Simulation summary

When the oxygen-vacancy–hydrogen complex near the interface of Al2O3-capped GaN(0001) (1.1 Å into the amorphous Al2O3 from interface 1, the Ga face, (0001), of GaN against Al2O3) is calculated with TASK (remark: one site in one model; includes a wider rearrangement of the stack; its depth differs with its charge; the same calculation in HSE06 missed its lab check), the transition level above valence band of GaN (+1/-1) is 2.95 eV. When a Ga vacancy near the interface of SiO2 on GaN(1-100) (0.6 Å into the GaN from interface 2, at a site bonded to 3 N + 1 O) is calculated with TASK (remark: one site in one model; includes a wider rearrangement of the stack; not converged with the cell's size; the same calculation in HSE06 missed its lab check), the transition level above valence band of GaN (0/-3) is 2.23 eV.